rev-vdW-DF2 gives a sheet of HfTe2 in P-3m1 (1 layer) a density of electronic states g(E) within roughly 0.2 eV on either side of the Fermi level of 0.189 states/eV per atom.